First-principles data

| Crystal | Symmetry | Case | Method | Remark | Result |
|---|---|---|---|---|---|
| monoclinic zirconium trisulfide | P2_1/m | - | r2SCAN+D3(BJ) | - | volume 20.8 Å³ per atom |
| orthorhombic LaPtGe2 | Cmcm | uniaxial [010] strain of +3.6% | r²SCAN | - | largest Ge–ligand distance in the first coordination shell 2.558 Å; average transverse strain -1.293 % |
| CoNi3Si4 | Pmc21 | -1.5% biaxial strain in the (001) plane | r²SCAN | - | a-axis lattice constant 6.391 Å; unit cell dimension b 5.575 Å; unit cell dimension c 5.213 Å; D_calc 6.211 g/cm^3; mean distance to the closest neighbouring atom 2.252 Å; minimum distance from Ni to its nearest neighbors 2.259 Å |
| cinnabar mercury telluride | - | uniaxial [0001] strain of -3.6% | HSE06 | - | average transverse strain 1.229 % |
| CaPb3 | Pm-3m | - | MACE-MPA-0 (machine-learned potential) | - | B0 36 GPa |
| trigonal SrNiSeO6 | P312 | - | PBEsol | - | orientationally averaged effective hole mass (harmonic average) 2.782 mₑ; Hill-averaged shear modulus GH 56.57 GPa; Young's modulus E in the Hill approximation 146.1 GPa; C11 244.2 GPa; C12 98.77 GPa |
| rhombohedral Na4CdAs2 | R-3m | (0001)-plane biaxial strain: +2.4% | optB88-vdW | doubtful: the differences between the cells may be largely numerical noise or rounding | CBM effective mass 0.15 mₑ |
| cubic YGa12 | Fm-3m | - | PBEsol | without LO-TO splitting | top zone-centre optical mode 313 cm^-1 |